Computed values

PBEsol gives Ta on the Ca site (Ta_{Ca}) (site 2 of 3) in Ca₂MgAg₃ (space group #164) (1-in-12 replacement) an energy of substitution of 2.12 eV.
r2SCAN predicts that Zr on the Hf site (Zr_{Hf}) (6-fold site) in Hf₅IrGa₂ (space group #69) (1-in-20 replacement) has an energy of substitution of -0.10 eV.
r²SCAN+rVV10 gives Fe on the Cu site (Fe_{Cu}) in CuSbTe (space group #62) (1-in-8 replacement) (remark: doubtful: it includes the strain energy of another functional's geometry) an energy of substitution of 0.70 eV.
AM05 gives In on the Ge site (In_{Ge}) (site 2 of 3) in ordered Sn₀.₄Ge₀.₆ (space group #12) (1-in-18 replacement) (remark: doubtful: it includes the strain energy of another functional's geometry) an energy of substitution of 0.14 eV.
PBEsol gives Au on the Rh site (Au_{Rh}) (site 1 of 2) in NbRh (space group #51) (1-in-12 replacement) an energy of substitution of 0.52 eV.
r2SCAN predicts that Si on the P site (Si_{P}) in GaBP₂ (space group #115) (1-in-16 replacement) has an energy of substitution of 1.36 eV.
LDA predicts that Bi on the Mn site (Bi_{Mn}) in MnSe (space group #129) (1-in-16 replacement) (remark: doubtful: it includes the strain energy of another functional's geometry) has an energy of substitution of 2.69 eV.
r2SCAN gives Li substituting for Mg in MgLa2MnO6 (space group R-3) (1 in 4) an energy of substitution of 3.45 eV.
PBEsol gives Cd on the Ga site (Cd_{Ga}) in rhombohedral LaGaO₃ (1-in-6 replacement) an energy of substitution of 4.56 eV.
PBEsol gives V substituting for Ta (site 2 of 4) in Ta4WC2N3 (space group P3m1) (1 in 16) an energy of substitution of 0.32 eV.
HSE06 gives Cl on the O site (Cl_{O}) (site 3 of 3) in LaLuSc₂O₆ (space group #44) (1-in-18 replacement) (remark: doubtful: it includes the strain energy of another functional's geometry) an energy of substitution of 5.38 eV.
vdW-DF2 predicts that In on the Hg site (In_{Hg}) (site 1 of 2) in CuHg₂GaS₄ (space group #82) (1-in-8 replacement) (remark: doubtful: it includes the strain energy of another functional's geometry) has an energy of substitution of -1.04 eV.
r2SCAN gives Ge on the Al site (Ge_{Al}) (next to 1 As and 3 P) in ordered AlP₀.₂₅As₀.₂₅Sb₀.₅ (space group #160) (1-in-16 replacement) an energy of substitution of 1.83 eV.
PET-OMAD-S (machine-learned potential) predicts that Ag on the Cu site (Ag_{Cu}) in V₂PdCu (space group #123) (1-in-8 replacement) has an energy of substitution of 0.88 eV.
r²SCAN+SOC predicts that In on the Al site (In_{Al}) (5-fold site) in CaPt₄Al₆ (space group #187) (1-in-18 replacement) (remark: doubtful: it includes the strain energy of another functional's geometry) has an energy of substitution of 1.12 eV.
r²SCAN+rVV10 predicts that S on the O site (S_{O}) (next to 1 V) in CaV₂O₅ (space group #59) (1-in-20 replacement) (remark: not the ground state) has an energy of substitution of 3.17 eV.
r2SCAN gives Ir on the Pt site (Ir_{Pt}) in PtPd₃P (space group #12) (1-in-6 replacement) an energy of substitution of 0.67 eV.
HSE06 gives Ga on the Al site (Ga_{Al}) (site 1 of 3) in Ca₂IrPt₃Al₄ (space group #21) (1-in-12 replacement) an energy of substitution of 0.38 eV.
r2SCAN predicts that Pd on the Co site (Pd_{Co}) in MoRu₁₀Co (space group #148) (1-in-4 replacement) has an energy of substitution of -0.28 eV.
PBEsol gives Ir on the Co site (Ir_{Co}) in full-Heusler MnCo₂Si (1-in-16 replacement) an energy of substitution of 0.30 eV.
PBEsol gives Nb on the Mo site (Nb_{Mo}) (site 2 of 2) in Mo₂AlC (space group #160) (1-in-14 replacement) an energy of substitution of -0.73 eV.
HSE06 predicts that Li substituting for Cd in Cd2GeAs4 (space group Pnma) (1 in 8) (remark: doubtful: it includes the strain energy of another functional's geometry) has an energy of substitution of -0.27 eV.
MACE-MPA-0 (machine-learned potential) predicts that Si on the Al site (Si_{Al}) (4-fold site) in Ba₄CaInAl₅ (space group #187) (1-in-20 replacement) has an energy of substitution of 0.04 eV.
r²SCAN+rVV10 predicts that Pt on the Pd site (Pt_{Pd}) (site 3 of 4) in Pd₂₀Te₇ (space group #148) (1-in-20 replacement) (remark: doubtful: it includes the strain energy of another functional's geometry) has an energy of substitution of 0.54 eV.